Computed values

Q: What does HSE give for the N-for-As or N-for-P substitution at the heterointerface of In0.5Ga0.5As on (001)-oriented InP (areal density 1.43 × 10¹⁴ cm⁻²)?
A: The site energy when replacing phosphorus in the interior of InP, with the main interface site taken as zero is 0.01 eV, the energy difference ΔE when replacing P in the fourth InP atomic layer, measured from the main interface site is 0.00 eV, the site energy when replacing phosphorus in the second atomic layer of InP, with the main interface site taken as zero is 0.01 eV and the site energy when replacing arsenic in the interior of In0.5Ga0.5As, with the main interface site taken as zero is 0.09 eV.

Q: What does r²SCAN+rVV10 give for P63/mcm Sc5Si3(10-10) on Pm-3m NbRh3(100)?
A: The W_sep is 4.65 J/m², the d_min (film–substrate) is 2.26 Å and the contact potential difference is -0.01 eV.